rSCAN run on tetragonal NiAgPt2 (#123) finished: net magnetization = 0.33 Bohr magnetons per atom
DFT-PBE run on rhombohedral CrFeRh4Ge2 (#166) finished: net magnetization = 0.99 Bohr magnetons per atom
SCAN run on rock-salt nickel(II) oxide, +2.4% (001) biaxial strain (remark: not the ground state; doubtful) finished: net magnetization = 1.00 Bohr magnetons per atom
DFT-PBE run on cubic CaHfFe4 (#216) finished: net magnetization = 0.92 Bohr magnetons per atom